## restructured a-Al2O3 with F after adsorption of 1.8 HF molecules per nm², 1.11 nm² cell
HSE06//r2SCAN+rVV10 results
remark: a rebuilt layer, which a real surface needn't reach; one patch of a glass that a learned potential made
valence band edge of the top half of the slab, referenced to the vacuum level: -9.38 eV
lowest unoccupied eigenvalue of the upper half of the slab, aligned to the vacuum level: -2.82 eV

## fluorinated bixbyite In2O3(111), with 3.4 bridging F per nm², 1.78 nm² cell
r2SCAN+rVV10 results
valence band edge of the top half of the slab, referenced to the vacuum level: -7.25 eV
lowest unoccupied eigenvalue of the upper half of the slab, aligned to the vacuum level: -5.48 eV

## otherwise clean (10-10) surface of β-Si3N4 at an adsorbed HF coverage of 0.8 nm⁻², 1.32 nm² cell
HSE06//r2SCAN+rVV10 results
remark: a rebuilt layer, which a real surface needn't reach
valence band edge of the top half of the slab, referenced to the vacuum level: -5.88 eV
lowest unoccupied eigenvalue of the upper half of the slab, aligned to the vacuum level: -2.92 eV

## Ge(100)-p(2×2) + 6.3 Br/nm², adsorbed on the bare buckled-dimer surface, 1.28 nm² cell
r2SCAN+rVV10 results
remark: this method missed its lab check on level shifts
valence band edge of the top half of the slab, referenced to the vacuum level: -6.04 eV
lowest unoccupied eigenvalue of the upper half of the slab, aligned to the vacuum level: -4.77 eV

## AlN(10-10), with one OH on each top Al and one H on each top N, after adsorbing 6.5 HCl per nm², 0.93 nm² cell
r2SCAN+rVV10 results
remark: a rebuilt layer, which a real surface needn't reach; the starting surface has a lower form
valence band edge of the top half of the slab, referenced to the vacuum level: -6.65 eV
lowest unoccupied eigenvalue of the upper half of the slab, aligned to the vacuum level: -2.52 eV

## initially bare rutile TiO2(110), after replacing 0.9 O per nm² by 2 Cl each, 1.15 nm² cell
HSE06//r2SCAN+rVV10 results
remark: a rebuilt layer, which a real surface needn't reach; sensitive to the slab's thickness
valence band edge of the top half of the slab, referenced to the vacuum level: -8.84 eV
lowest unoccupied eigenvalue of the upper half of the slab, aligned to the vacuum level: -5.21 eV

## initially bare Si0.5Ge0.5(100), with buckled dimers (p(2×2)), after adsorbing 3.3 HF per nm², 1.23 nm² cell
HSE06//r2SCAN+rVV10 results
remark: one random arrangement of the alloy; r2SCAN+rVV10 missed its lab check on level shifts
valence band edge of the top half of the slab, referenced to the vacuum level: -5.97 eV
lowest unoccupied eigenvalue of the upper half of the slab, aligned to the vacuum level: -4.25 eV

## hydroxylated monoclinic ZrO2(-111), with 4.5 bridging OH per nm², after replacing 0.8 OH per nm² by Br, 1.33 nm² cell
HSE06//r2SCAN+rVV10 results
valence band edge of the top half of the slab, referenced to the vacuum level: -7.12 eV
lowest unoccupied eigenvalue of the upper half of the slab, aligned to the vacuum level: -2.13 eV

## pre-fluorinated monoclinic HfO2(-111) (rearranged, F-bearing) that has lost 3.1 O/nm² and gained 2 F in place of each lost atom, 1.31 nm² cell
HSE06//r2SCAN+rVV10 results
remark: a rebuilt layer, which a real surface needn't reach
valence band edge of the top half of the slab, referenced to the vacuum level: -10.86 eV
lowest unoccupied eigenvalue of the upper half of the slab, aligned to the vacuum level: -3.91 eV

## hydroxylated bixbyite Y2O3(111), with 3.1 bridging OH per nm², 1.94 nm² cell
HSE06//r2SCAN+rVV10 results
valence band edge of the top half of the slab, referenced to the vacuum level: -5.78 eV
lowest unoccupied eigenvalue of the upper half of the slab, aligned to the vacuum level: -1.14 eV

## Si(100)-(2×1):H (one H on each dimer atom) with 1.7 H per nm² replaced by F, 1.18 nm² cell
HSE06//r2SCAN+rVV10 results
remark: r2SCAN+rVV10 missed its lab check on level shifts
valence band edge of the top half of the slab, referenced to the vacuum level: -5.85 eV
lowest unoccupied eigenvalue of the upper half of the slab, aligned to the vacuum level: -4.03 eV

## initially bare (010) surface of α-MoO3 after O → 2 F exchange at 5.4 O sites per nm², 1.29 nm² cell
r2SCAN+rVV10 results
remark: a rebuilt layer, which a real surface needn't reach; the slab may be too thin
valence band edge of the top half of the slab, referenced to the vacuum level: -9.33 eV
lowest unoccupied eigenvalue of the upper half of the slab, aligned to the vacuum level: -7.26 eV

## rutile SnO2 with 1.6 substitutions per nm² (2 Cl for one O) on its originally clean (110) facet, 1.29 nm² cell
HSE06//r2SCAN+rVV10 results
remark: sensitive to the slab's thickness
valence band edge of the top half of the slab, referenced to the vacuum level: -8.56 eV
lowest unoccupied eigenvalue of the upper half of the slab, aligned to the vacuum level: -5.80 eV

## initially clean amorphous InGaZnO4 with 0.9 O atoms per nm² each replaced by 2 F, 1.16 nm² cell
r2SCAN+rVV10 results
remark: one patch of a glass that a learned potential made
valence band edge of the top half of the slab, referenced to the vacuum level: -6.89 eV
lowest unoccupied eigenvalue of the upper half of the slab, aligned to the vacuum level: -4.95 eV

## initially bare MgO(100) surface at HCl coverage of 2.8 nm⁻², 1.41 nm² cell
HSE06//r2SCAN+rVV10 results
remark: a rebuilt layer, which a real surface needn't reach
valence band edge of the top half of the slab, referenced to the vacuum level: -7.85 eV
lowest unoccupied eigenvalue of the upper half of the slab, aligned to the vacuum level: -2.06 eV

## initially bare GaN(10-10) surface at HCl coverage of 1.0 nm⁻², 0.99 nm² cell
r2SCAN+rVV10 results
valence band edge of the top half of the slab, referenced to the vacuum level: -6.34 eV
lowest unoccupied eigenvalue of the upper half of the slab, aligned to the vacuum level: -4.31 eV